CaPd₂Al₃ (space group No. 191), r2SCAN-relaxed structure; r2SCAN + spin-orbit coupling + Boltzmann transport with a constant mean free path (remark: not checked against measurements); transverse orbital magnetoresistance Δρ/ρ (averaged over three axes, with field times mean free path at 100 T nm): 7.3 %; transverse orbital magnetoresistance Δρ/ρ (averaged over three axes, with field times mean free path at 1000 T nm): 130 %; longitudinal orbital magnetoresistance Δρ/ρ (averaged over three axes, with field times mean free path at 100 T nm): 3.0 %; longitudinal orbital magnetoresistance Δρ/ρ (averaged over three axes, with field times mean free path at 1000 T nm): 36 %
Rh₈Zn₅B₄ (space group No. 65), r2SCAN-optimized geometry with lattice parameters c < a < b; HSE06 + Boltzmann transport with a constant mean free path (remark: not checked against measurements); transverse orbital magnetoresistance Δρ/ρ (averaged over three axes, with field times mean free path at 100 T nm): 3.1 %; transverse orbital magnetoresistance Δρ/ρ (averaged over three axes, with field times mean free path at 1000 T nm): 71 %; longitudinal orbital magnetoresistance Δρ/ρ (averaged over three axes, with field times mean free path at 100 T nm): 1.8 %; longitudinal orbital magnetoresistance Δρ/ρ (averaged over three axes, with field times mean free path at 1000 T nm): 31 %
LiCu₂Si (space group No. 225), r2SCAN-relaxed structure; r2SCAN + Boltzmann transport with a constant mean free path (remark: not checked against measurements); transverse orbital magnetoresistance Δρ/ρ (averaged over three axes, with field times mean free path at 100 T nm): 0.59 %; transverse orbital magnetoresistance Δρ/ρ (averaged over three axes, with field times mean free path at 1000 T nm): 18 %; longitudinal orbital magnetoresistance Δρ/ρ (averaged over three axes, with field times mean free path at 100 T nm): 0.31 %; longitudinal orbital magnetoresistance Δρ/ρ (averaged over three axes, with field times mean free path at 1000 T nm): 13 %
ScCu₄Sn (space group No. 216), r2SCAN-relaxed structure; LAK + Boltzmann transport with a constant mean free path (remark: not checked against measurements; the lattice has imaginary phonons at 295 K in one or more functionals); transverse orbital magnetoresistance Δρ/ρ (averaged over three axes, with field times mean free path at 100 T nm): 1.5 %; transverse orbital magnetoresistance Δρ/ρ (averaged over three axes, with field times mean free path at 1000 T nm): 31 %; longitudinal orbital magnetoresistance Δρ/ρ (averaged over three axes, with field times mean free path at 100 T nm): 0.86 %; longitudinal orbital magnetoresistance Δρ/ρ (averaged over three axes, with field times mean free path at 1000 T nm): 14 %
B2 RuGa, r2SCAN-relaxed structure; PBEsol + Boltzmann transport with a constant mean free path (remark: not checked against measurements); transverse orbital magnetoresistance Δρ/ρ (averaged over three axes, with field times mean free path at 100 T nm): 0.32 %; transverse orbital magnetoresistance Δρ/ρ (averaged over three axes, with field times mean free path at 1000 T nm): 13 %; longitudinal orbital magnetoresistance Δρ/ρ (averaged over three axes, with field times mean free path at 100 T nm): 0.10 %; longitudinal orbital magnetoresistance Δρ/ρ (averaged over three axes, with field times mean free path at 1000 T nm): 2.1 %
KCu₄Sb₂ (space group No. 166), r2SCAN-relaxed structure; PBEsol + Boltzmann transport with a constant mean free path (remark: not checked against measurements); transverse orbital magnetoresistance Δρ/ρ (averaged over three axes, with field times mean free path at 100 T nm): 1.8 %; transverse orbital magnetoresistance Δρ/ρ (averaged over three axes, with field times mean free path at 1000 T nm): 54 %; longitudinal orbital magnetoresistance Δρ/ρ (averaged over three axes, with field times mean free path at 100 T nm): 1.4 %; longitudinal orbital magnetoresistance Δρ/ρ (averaged over three axes, with field times mean free path at 1000 T nm): 16 %
SrHg₃ (space group No. 194), r2SCAN-relaxed structure; r2SCAN + spin-orbit coupling + Boltzmann transport with a constant mean free path (remark: not checked against measurements); transverse orbital magnetoresistance Δρ/ρ (averaged over three axes, with field times mean free path at 100 T nm): 3.8 %; transverse orbital magnetoresistance Δρ/ρ (averaged over three axes, with field times mean free path at 1000 T nm): 73 %; longitudinal orbital magnetoresistance Δρ/ρ (averaged over three axes, with field times mean free path at 100 T nm): 1.8 %; longitudinal orbital magnetoresistance Δρ/ρ (averaged over three axes, with field times mean free path at 1000 T nm): 29 %
half-Heusler MgPtSb (space group F-43m), r2SCAN structure; r2SCAN + spin-orbit coupling + Boltzmann transport with a constant mean free path (remark: not checked against measurements); transverse orbital magnetoresistance Δρ/ρ (averaged over three axes, with field times mean free path at 100 T nm): 0.49 %; transverse orbital magnetoresistance Δρ/ρ (averaged over three axes, with field times mean free path at 1000 T nm): 18 %; longitudinal orbital magnetoresistance Δρ/ρ (averaged over three axes, with field times mean free path at 100 T nm): 0.40 %; longitudinal orbital magnetoresistance Δρ/ρ (averaged over three axes, with field times mean free path at 1000 T nm): 11 %